Simulation summary

Within B2GP-PLYP-D3(BJ)//ωB97X-D3(BJ), gaseous CH2Ph (name: benzyl radical) (remark: spin-contaminated) is found to have an ionization energy (adiabatic) of 7.00 eV and an adiabatic electron affinity (EA_a) of 0.97 eV.

Within ωB97M-V//ωB97X-D3(BJ), gaseous BuPO3H2 (name: butylphosphonic acid) (remark: not checked against measurements) is found to have an ionization energy (adiabatic, cation rearranged) of 8.54 eV.

Within ωB97M-V//ωB97X-D3(BJ), gaseous Y(vinyl)2 (name: divinylyttrium) (remark: not checked against measurements) is found to have an ionization energy (adiabatic) of 5.26 eV.

Within ωB97M-V//ωB97X-D3(BJ), gaseous C2F (name: fluoroethynyl radical) is found to have an ionization energy (adiabatic) of 11.03 eV and an adiabatic electron affinity (EA_a) of 3.14 eV.

gaseous RhOCl (name: chlorooxorhodium) was studied in r²SCAN-D4//ωB97X-D3(BJ) (remark: not checked against measurements; a ground state's spin is unsure), where its ionization energy (adiabatic) equals 9.77 eV.

Within CCSD(T)//ωB97X-D3(BJ), gaseous PdH2 (name: palladium dihydride) (remark: not checked against measurements; a species has a lower, rearranged form) is found to have an ionization energy (adiabatic, cation rearranged) of 6.61 eV, a VEA of 2.26 eV and an adiabatic electron affinity (EA_a) of 2.29 eV.

gaseous Cu(NH2)2 (name: diamidocopper) was studied in r²SCAN-D4//ωB97X-D3(BJ) (remark: not checked against measurements), where its ionization energy (adiabatic, cation rearranged) equals 8.58 eV.

Within ωB97M-V//ωB97X-D3(BJ), gaseous HfCl3(thf) (name: trichloro(tetrahydrofuran)hafnium) (remark: not checked against measurements) is found to have an ionization energy (adiabatic) of 5.35 eV.

Within ωB97M-V//ωB97X-D3(BJ), gaseous AlBr2(C2H4) (name: dibromo(ethylene)aluminium) (remark: not checked against measurements) is found to have an ionization energy (adiabatic) of 7.01 eV.

Within r²SCAN-D4//ωB97X-D3(BJ), gaseous Co(CO)4 (name: tetracarbonylcobalt) (remark: a ground state's spin is unsure) is found to have an ionization energy (adiabatic) of 8.10 eV.

gaseous CH3CH2OCH2 was studied in ωB97M-V//ωB97X-D3(BJ) (remark: not checked against measurements), where its ionization energy (adiabatic) equals 6.74 eV.

gaseous ZrClI (name: chloroiodozirconium) was studied in CCSD(T)//ωB97X-D3(BJ) (remark: not checked against measurements), where its ionization energy (adiabatic) equals 7.12 eV.

gaseous HOCO2 was studied in ωB97M-V//ωB97X-D3(BJ) (remark: not checked against measurements; a structure keeps a stray imaginary mode), where its ionization energy (adiabatic, cation rearranged) equals 11.32 eV.

gaseous TeO2Br (name: bromodioxotellurium) was studied in ωB97M-V//ωB97X-D3(BJ) (remark: not checked against measurements), where its ionization energy (adiabatic, cation rearranged) equals 9.34 eV, its VEA equals 4.15 eV, its adiabatic electron affinity (EA_a) equals 4.45 eV and its anion VDE equals 4.65 eV.

gaseous P4 (name: tetraphosphorus) was studied in r²SCAN-D4//ωB97X-D3(BJ) (remark: not checked against measurements), where its ionization energy (adiabatic) equals 9.06 eV, its adiabatic electron affinity (EA_a) equals 0.23 eV and its anion VDE equals 1.40 eV.

gaseous ScH (name: scandium monohydride) was studied in CCSD(T)//ωB97X-D3(BJ) (remark: not checked against measurements; a ground state's spin is unsure), where its ionization energy (adiabatic) equals 6.46 eV, its VEA equals 0.57 eV and its adiabatic electron affinity (EA_a) equals 0.69 eV.

gaseous HfF3(thf) (name: trifluoro(tetrahydrofuran)hafnium) was studied in ωB97M-V//ωB97X-D3(BJ) (remark: not checked against measurements), where its ionization energy (adiabatic) equals 5.31 eV.

Within PBE0-D3(BJ)//ωB97X-D3(BJ), gaseous CBr3I (name: tribromoiodomethane) (remark: not checked against measurements; the ion is at best metastable) is found to have an ionization energy (adiabatic, cation rearranged) of 9.31 eV.

gaseous Rh(OH) (name: hydroxorhodium) was studied in ωB97M-V//ωB97X-D3(BJ) (remark: not checked against measurements; a ground state's spin is unsure), where its ionization energy (adiabatic) equals 8.42 eV.

gaseous HCHO (name: formaldehyde) was studied in r²SCAN-D4//ωB97X-D3(BJ), where its ionization energy (adiabatic) equals 10.58 eV.

gaseous GaH2(NHMe) (name: dihydrido(methylamido)gallium) was studied in ωB97M-V//ωB97X-D3(BJ) (remark: not checked against measurements), where its ionization energy (adiabatic) equals 8.37 eV.

gaseous Ga(NHMe) (name: (methylamido)gallium) was studied in PBE0-D3(BJ)//ωB97X-D3(BJ) (remark: not checked against measurements), where its ionization energy (adiabatic) equals 7.73 eV.

gaseous TaCl4(NEtMe) (name: tetrachloro(ethylmethylamido)tantalum) was studied in B2GP-PLYP-D3(BJ)//ωB97X-D3(BJ) (remark: not checked against measurements; the ion is at best metastable), where its ionization energy (adiabatic) equals 8.45 eV.

Within PBE0-D3(BJ)//ωB97X-D3(BJ), gaseous SeH(OtBu) (name: (tert-butoxo)hydridoselenium) (remark: not checked against measurements; the ion is at best metastable) is found to have an ionization energy (adiabatic) of 8.13 eV.

gaseous SbH2(NEtMe) (name: (ethylmethylamido)dihydridoantimony) was studied in PBE0-D3(BJ)//ωB97X-D3(BJ) (remark: not checked against measurements; the ion is at best metastable), where its ionization energy (adiabatic) equals 7.33 eV, its adiabatic electron affinity (EA_a) equals -0.15 eV and its anion VDE equals 1.04 eV.

gaseous CoI(CO) (name: carbonyliodocobalt) was studied in CCSD(T)//ωB97X-D3(BJ) (remark: not checked against measurements; a ground state's spin is unsure), where its ionization energy (adiabatic) equals 8.55 eV.

Within B2GP-PLYP-D3(BJ)//ωB97X-D3(BJ), gaseous ZrFCl2 (name: dichlorofluorozirconium) (remark: not checked against measurements) is found to have an ionization energy (adiabatic) of 7.89 eV and a VEA of 1.19 eV.

gaseous CH3CHNCH2CH3 was studied in ωB97M-V//ωB97X-D3(BJ) (remark: not checked against measurements), where its ionization energy (adiabatic) equals 8.54 eV.

Within CCSD(T)//ωB97X-D3(BJ), gaseous CH2Br2 (name: dibromomethane) (remark: not checked against measurements) is found to have an ionization energy (adiabatic, cation rearranged) of 10.16 eV, an adiabatic electron affinity EA_ad (anion fragments into a weakly bound complex) of 0.89 eV and a vertical photodetachment energy of the anion (loosely associated fragments) of 3.64 eV.

gaseous MnCl(CO)4 (name: tetracarbonylchloromanganese) was studied in PBE0-D3(BJ)//ωB97X-D3(BJ) (remark: not checked against measurements), where its ionization energy (adiabatic) equals 7.84 eV, its VEA equals 2.07 eV, its adiabatic electron affinity (EA_a) equals 2.42 eV and its anion VDE equals 2.69 eV.

Within PBE0-D3(BJ)//ωB97X-D3(BJ), gaseous TiCl3(StBu) (name: (tert-butanethiolato)trichlorotitanium) (remark: not checked against measurements; the ion is at best metastable) is found to have an ionization energy (adiabatic) of 8.84 eV.

gaseous MeCp (name: methylcyclopentadienyl radical) was studied in B2GP-PLYP-D3(BJ)//ωB97X-D3(BJ) (remark: a ground state's spin is unsure), where its ionization energy (adiabatic) equals 7.88 eV.